Computed values

Q: What does transition-state theory on rev-vdW-DF2//r²SCAN+rVV10 give for the reaction [C8H11O2Si]* + HfCp(NMe2)3 → NMe2* + [C8H11O2Si]Hf(C5H5)(NMe2)2* (HfCp(NMe2)3 = (cyclopentadienyl)tris(dimethylamido)hafnium) at a full inhibitor layer of trimethoxy(phenyl)silane (bound by SiPh(OMe)3 + H* → SiC8H11O2* + CH4O; 2.5 per nm²) on amorphous HfO2 with 6.7×10¹⁴ OH/cm² (surface cell area 1.19 nm², p = 10 Pa) (remark: not checked against measurements; from a constrained structure, not a true saddle; one patch of a glass that a learned potential made; the final products' energy is unknown; with estimated vibrations)?
A: The log10 of the net rate per site in s⁻¹, ignoring competing reactions (150 °C) is -50.1, the log10 of the net rate per site in s⁻¹, ignoring competing reactions (250 °C) is -41.9 and the log10 of the net rate per site in s⁻¹, ignoring competing reactions (350 °C) is -36.3.

Task: estimate the transition-state theory on r²SCAN+rVV10 result for the reaction [C6H5O3P]H* + Ru(EtCp)2 → [C6H5O3P]Ru(EtCp)* + EtCpH (Ru(EtCp)2 = bis(ethylcyclopentadienyl)ruthenium) at a full inhibitor layer of phenylphosphonic acid (bound by PhPO3H2 → PC6H6O3* + ½ H2; 4.5 per nm²), less one molecule per cell, on bare TiN(100) (1.78 nm² cell, gas at 10 Pa) (remark: not checked against measurements; with estimated vibrations).
Answer: Arrhenius activation energy of desorption of the gaseous product (250 °C) 0.64 eV, log10 of the prefactor of desorption of the gaseous product in s⁻¹ (250 °C) 18.1 and log10 of the rate constant of desorption of the gaseous product in s⁻¹ (250 °C) 11.9

Task: estimate the transition-state theory on r²SCAN+rVV10 result for the reaction Co(C5H5)* + H2 → CoH* + CpH on methylated amorphous SiO2 (a model of SiOCH), with 2.8 Si-CH3 and 1.4 OH per nm², carrying the product of O-H* + CoCp2 → O-Co(C5H5)* + CpH (surface cell area 1.45 nm², p = 10 Pa) (remark: not checked against measurements; a spin crossing wasn't calculated; one patch of a glass that a learned potential made; the precursor's own reaction is doubtful; the slab may have a lower form).
Answer: Arrhenius activation energy of the reaction from the adsorbed state (250 °C) 0.69 eV, log10 of the prefactor of the reaction from the adsorbed state in s⁻¹ (250 °C) 12.1, log10 of the rate constant of the reaction from the adsorbed state in s⁻¹ (250 °C) 5.4, log10 of the reverse rate constant in s⁻¹ (250 °C) 11.7 and log10 of the forward rate per site in s⁻¹, ignoring the reverse reaction (250 °C) -3.1